Computed values

Within r2SCAN with HSE06 band edges, P substituting for Si (PSi) in Cu₂ZnSiSe₄ (Pmn2₁) (growth conditions giving the lowest defect formation energy) is found to have a formation energy with Fermi level at valence band top (charge +1) of 1.27 eV, a formation energy with Fermi level at valence band top (charge 0) of 2.12 eV and a formation energy with Fermi level at valence band top (charge -1) of 3.35 eV.

Within r2SCAN with HSE06 band edges, I on C's site in C (Fd-3m) (in the growth that favours it most) is found to have a formation energy with Fermi level at valence band top (charge +3) of 19.01 eV, a formation energy with Fermi level at valence band top (charge +2) of 19.80 eV, a formation energy with Fermi level at valence band top (charge +1) of 21.81 eV, a formation energy with Fermi level at valence band top (charge 0) of 25.43 eV and a formation energy with Fermi level at valence band top (charge -1) of 30.04 eV.